With HSE06, we obtain for a vacancy of Ge next to interstitial O in zinc-blende SiGe (F-43m) (an ordered alloy, net spin 0 μB at charge 0 and 1 μB at charge -1, in a metastable form at charge -1) (remark: from an extrapolated curve; such barriers missed their lab check, and real ones can be far lower) a hole capture barrier E_b (classical, CCD, initial charge state q = -1) of 0.95 eV.
Calculations on a Ga atom (bonded to 5 O; to 4 O without the defect; 3.36 Å from the defect) at an O vacancy with one H 2.5 Å away (charge -1; as H on metal; the missing O was bonded to 2 In, 1 Ga and 1 Zn; the metals nearest to the vacant site are In at 1.8 Å, In at 1.9 Å, In at 2.7 Å, In at 3.3 Å and Ga at 3.6 Å) in a-InGaZnO (In:Ga:Zn = 5:1:3) with LAK on r²SCAN geometries (remark: such values missed their lab check; a learned potential made the glass; it may ionize in a larger cell; metals trap two of the electrons, and in HSE06 such forms are almost never as stable as charge +1) yield a ⁷¹Ga C_Q of 11.1 MHz.
Calculations on an O atom (bonded to 2 In and 1 Ga; 3.88 Å from the defect) at an O vacancy holding one H (charge -1; as H on metal; the missing O was bonded to 2 In, 1 Ga and 1 Zn; nearest metals In at 1.8 Å, Zn at 1.9 Å, Ga at 2.3 Å, In at 2.6 Å and Zn at 3.0 Å) in amorphous form of InGaZnO4 with LAK on r²SCAN geometries (remark: such values missed their lab check; a learned potential made the glass; it may ionize in a larger cell; metals trap two of the electrons, and in HSE06 such forms are almost never as stable as charge +1) yield a C_Q(¹⁷O) of 4.78 MHz.
Calculations on Pd solute in Ta2C (tantalum hemicarbide) (P-3m1, #164) (element-rich limits at μ_i = μ_i(pure element) or where a vacancy formation energy reaches zero, other compounds neglected) with RPBE on r²SCAN geometries (remark: the same calculation in r2SCAN missed its lab check) yield an equilibrium activation energy Q for diffusion via Ta vacancies in the Ta-rich limit, measured from its lowest-energy site of 7.50 eV and an equilibrium activation energy Q for diffusion via Ta vacancies in the C-rich limit, measured from its lowest-energy site of 6.51 eV.
With PBE0-D3(BJ)/SMD//B3LYP-D4, we obtain for the aqueous-phase attack of the H2PO4⁻ ion that cleaves the Si–N bond of Si(NH2)2F-N(SiH3)2 (a cluster representing silicon nitride) (microsolvated by 3 extra waters, 1 mol/L etchant, associative route) (remark: this method missed its lab check) a G_rel of the 3rd intermediate (adduct, T = 25 °C, zero at isolated reactants) of -60.3 kJ mol⁻¹, a ΔG(separated reactants → adduct Int4) at 25 °C of -22.0 kJ mol⁻¹, a free energy of TS5 (Si-N bond breaking) at 25 °C with respect to the separated reactants of -9.9 kJ mol⁻¹ and a product-complex free energy at 25 °C, referenced to the free reactants of -53.4 kJ mol⁻¹.
With r²SCAN+rVV10, we obtain for S dopant at the coincidence-site-lattice interface between Ru(0001) and two stacked graphene sheets (area per solute 0.82 nm², commensurate at 13:16 surface cells, twist angle of 13.9°, in-plane strains of -1% and -1% in the graphene) (remark: not checked against measurements; an idealized interface, with no sites tried inside the graphene) an E_seg at the most favorable segregation site, relative to a substitutional site in bulk Ru (negative if bound) of -2.63 eV.
Calculations on an O atom (bonded to 3 Ga; 3.95 Å from the defect) at interstitial H (charge +1; as a hydroxyl; nearest metals Zn at 2.4 Å, Zn at 2.4 Å, Zn at 2.6 Å, Ga at 2.7 Å and Zn at 2.7 Å) in amorphous oxide of Ga and Zn in the atomic ratio 1:1 with LAK on r²SCAN geometries (remark: such values missed their lab check; a learned potential made the glass; includes a lasting rearrangement of the glass) yield a C_Q(¹⁷O) of 5.93 MHz.
With rev-vdW-DF2, we obtain for the reaction Al(dmap)Cl* → AlCl* + dmap* on Al-terminated Ni2Al3(10-11) (dmap: 1-dimethylamino-2-propoxide) (remark: this method puts whole depositions too far uphill) a reaction energy relative to isolated adsorbed species, without coadsorbate interactions of -0.03 eV.
Calculations on the gas-phase ion-pair formation e⁻ + WO2(OtBu)2 → WO(OtBu)2⁺ + O⁻ + e⁻ with r²SCAN-D4//ωB97X-D3(BJ) (remark: not checked against measurements) yield a thermochemical onset at 0 K of 12.37 eV.
Calculations on outward diffusion of S at the Al-terminated Al3Ti(110) surface (1.4 S atoms/nm², from its most stable site 2.15 to 5 Å deep to that on the surface) with RPBE on rescaled rev-vdW-DF2 geometries (remark: not checked against measurements; metastable, as a structure with a displaced host atom lies over 1 eV lower; the saddle leads to a state with a displaced host atom; not the effective barrier, as the route passes a lower minimum that would trap the atom) yield a transition-state energy relative to the initial state, excluding zero-point energy of 0.85 eV.
Calculations on a single In adatom at a densely packed step edge of Ir(100) with transition-state theory on PBEsol with r²SCAN+rVV10's prefactor (remark: the same calculation in r2SCAN+rVV10 missed its lab check on barriers) yield a downhill hop rate across the step edge, per path, 25 °C of 0.022 s⁻¹, a downhill hop rate across the step edge, per path, 100 °C of 16 s⁻¹, a downhill hop rate across the step edge, per path, 250 °C of 30000 s⁻¹ and a downhill hop rate across the step edge, per path, 400 °C of 1.9e+06 s⁻¹.
With RPBE on rescaled r²SCAN geometries, we obtain for interstitial F in RuO2 (P42/mnm) (another low site, F next to 2 Ru and 4 O, host O displaced off the lattice sites, 1.19 Å from the nearest ideal O site) (remark: not checked against measurements; run without spin, though r2SCAN would give the crystal moments) a ZPE-uncorrected site energy measured from the r2SCAN-preferred fluorine site (coordination of 3 Ru and 4 O, host oxygen displaced off the lattice sites) of -0.04 eV.
Calculations on inward diffusion of O at the Ru(10-11) surface (the most weakly bound atom of an adsorbed layer of 15.1 O atoms/nm² (10 per cell), with the others left on the surface, from its most stable site up to 2.15 Å deep to that 2.15 to 4.3 Å deep) with RPBE on rescaled rev-vdW-DF2 geometries (remark: not checked against measurements) yield an overall barrier height excluding zero-point energy of 2.14 eV.
With TASK, we obtain for an O vacancy with added 2 F near the interface of HfO2/SiO2 on Si(001) (model 2) (in the silicon, 0.0 Å away from interface 1 with SiO2, top (001) face) (remark: one site in one model; shallow levels aren't counted) a most stable charge state over the full Si bandgap of 0.00 e.
Calculations on cyclo[C(CH3)N(CH3)SiN(CH3)] adsorbed on Ni/Si-terminated NiSi(010) (axes b < a < c) with optB88-vdW//rev-vdW-DF2 (remark: the same calculation in rev-vdW-DF2 missed its lab check) yield an energy of formation from CH4(g), NH3(g), SiH4(g) and H2(g) of 2.62 eV.
Calculations on the reaction Se-Se + HBr → Se-Br + H-Se of one molecule with one Se-Se bond in amorphous GeSe2 network (at one 2.36 Å bond picked as typical, with the attacked Se bonded to 1 Ge and 1 Se, and the leaving Se to 1 Se and 1 Ge at an angle of 101° to the bond) with transition-state theory on r²SCAN+rVV10 (remark: not checked against measurements; a learned potential made the glass; other bonds change too; may be several orders of magnitude too high; no tunnelling or back reaction) yield a log10 of the first-order rate constant in s⁻¹ at 25 °C for a molecule adjacent to the bond of -9.6 and a log₁₀ k_eff (effective rate per bond in s⁻¹, equilibrium with 1 bar gas, 25 °C) of -13.0.
Calculations on an O atom (in C5H2F6O2; bonded to C, and to Si of the surface; accepting an H bond from O) of reacted hexafluoroacetylacetone (enol) (inserted into a surface Si-Si bond) on 2×1-reconstructed Si(100) slab with both atoms of every dimer singly F-terminated (adsorbed at a surface density of 0.85 × 10¹⁴ per cm²) with HSE06 ΔSCF on r²SCAN+rVV10 geometries (remark: not checked against measurements; other products may be lower) yield a core-level O 1s binding-energy shift relative to O bonded to C in gaseous Hhfac of -0.41 eV.
Calculations on a free-standing (100) film of 6 cation layers cut from body-centred tetragonal (P42/mnm) AlN (orientation referred to a 5.3 Å × 5.3 Å × 3.1 Å cell, 2×1 periodic cell, after adsorption of 2 H2O per 33 Å² on each face) with r²SCAN+rVV10 (remark: not checked against measurements) yield a total energy minus the energies of bulk wurtzite (B4, P63mc) and isolated H2O at 0 K of -83.7 meV per cation and an energy of the bulk phase the film was cut from, relative to bulk wurtzite (P63mc) of 71.5 meV per cation.
Calculations on Mn on Y's site in cubic Y2O3 (Ia-3) (on the Y site with 6 O neighbours at a mean 2.28 Å, net spin 3 μB at charge +1 and 4 μB at charge 0) with r²SCAN (remark: such barriers missed their lab check, and real ones can be far lower) yield a Marcus-theory energy barrier to electron capture, initial charge +1 of 0.33 eV.
With RPBE//rev-vdW-DF2, we obtain for SiCH3* → CH3* + Si* on θ-CuAl2(101) (Al/Cu-terminated) a barrier height from the adsorbed reactant to the transition state of 1.09 eV.
With HSE06 ΔSCF on r²SCAN geometries, we obtain for an In atom (with a share of the trapped electrons; neighbours O at 2.07, 2.12, 2.30 and 2.40 Å; nearest metal In at 2.75 Å; 2.91 Å from the defect) at interstitial H (charge -1; as a hydroxyl; nearest metals Zn at 2.5 Å, In at 2.6 Å, Zn at 2.9 Å, In at 2.9 Å and Zn at 3.4 Å) in amorphous In-Ga-Zn oxide (In:Ga:Zn = 1:1:4) (remark: not checked against measurements; a learned potential made the glass; metals trap two of the electrons, and in HSE06 such forms are almost never as stable as charge +1; includes a lasting rearrangement of the glass; without the cell's charged background, about 0.2 eV higher per unit of positive charge) an In 3d chemical shift in binding energy, referenced to the average of all In sites in the defect-free film of -0.23 eV.
Calculations on O-site C with added H close to the a-SiO2/a-InGaZnO4 interface (at a depth of 4.0 Å in amorphous InGaZnO4 from interface 1) with TASK (remark: one site in one model; one charge is only metastable; the passivant doesn't stay bonded at the defect; includes a wider rearrangement of the stack; an unsure charge correction; its depth differs with its charge; the same calculation in HSE06 missed its lab check) yield a trap energy E_T − E_V for the +5/+4 transition, with respect to the a-InGaZnO4 valence band of 4.76 eV.
Calculations on interstitial O in amorphous In-Ga oxide (In:Ga = 1:1) (at a site where it rests at charge 0 as a peroxide ion, with O bonded to Ga at 2.00 Å, In at 2.16 Å, and O bonded to In at 2.22 Å, In at 2.34 Å, In at 2.53 Å) with HISS (remark: a learned potential made the glass; not checked against measurements, and a related check on crystals missed; a single hole may be bound too weakly; one site in one model; includes a lasting rearrangement of the glass) yield an effective Hubbard correlation energy U of the defect of -1.40 eV.
Calculations on a Ga atom (bonded to 4 O at 1.80 to 2.01 Å and 1 F at 2.04 Å; bonded to the added F; 5.3 Å into the amorphous InGaZnO4 from the interface) at an O vacancy with added F (charge +1; 6.3 Å into the amorphous InGaZnO4 from the interface) in a stack of amorphous Al2O3 on amorphous InGaZnO4 with HSE06 ΔSCF (remark: atoms' shifts narrowly missed their lab check; one small model of the interface) yield a XPS binding-energy shift of Ga 2p from the same atom's defect-free value of 0.59 eV.